Calculated properties

Formula, Symmetry, Functional, Remark, Pugh's ductility index (B/G), Longitudinal sound velocity v_L [km/s], Shear sound velocity [km/s], Average elastic wave velocity v_m [km/s], Debye temperature T_D [K], Amorphous limit of the lattice thermal conductivity [W/m-K]
monoclinic Mg1 Ni3 O14 P4, "P2_1/c, no. 14", r²SCAN+U, -, 2.03, 7.03, 3.83, 4.28, 582, 1.7
cubic perovskite lead hafnium oxide, -, r2SCAN, -, 1.90, 5.46, 3.03, 3.38, 416, 1.1
Y4Sn2Sb, I-42d, r2SCAN, "metallic, and in good metals electrons carry most of the heat", 1.89, 4.32, 2.41, 2.68, 262, 0.55
hexagonal Se8 Ta1 V3, "P-6m2, no. 187", r²SCAN+rVV10, "metallic, and in good metals electrons carry most of the heat", 1.70, 3.49, 2.01, 2.23, 241, 0.55
orthorhombic magnesium tin nitride, -, r2SCAN, -, 2.00, 6.59, 3.61, 4.03, 498, 1.3
Sc4RhPt5, C2/m, r2SCAN, "metallic, and in good metals electrons carry most of the heat", 3.24, 4.34, 2.03, 2.28, 266, 0.72
tetragonal Ba2 Sc1 Sn4 Zn3, "P-4m2, no. 115", r2SCAN, "metallic, and in good metals electrons carry most of the heat", 1.73, 3.77, 2.16, 2.40, 238, 0.50
hexagonal C1 In1 Sc2, "P6_3/mmc, no. 194", r2SCAN, "metallic, and in good metals electrons carry most of the heat", 1.47, 5.96, 3.56, 3.94, 443, 1.0